Calculated properties

Compound, Case, Functional, Remark, Critical recoil energy [eV]
(100)-oriented TiN with 5.6 × 10¹⁴ hydrogen atoms/cm² added to its bare surface, "recoil ejection of TiH from the surface, kick along the outward normal to the group TiH as a whole with ligands that it shared with its neighbours, which has 4 Ti-N and 3 H-Ti bonds to the surface and whose Ti lies 2.37 Å below the highest atom, 0.71 nm² cell at 0 K", r²SCAN molecular dynamics, not checked against measurements; it passes close to another atom, 8.66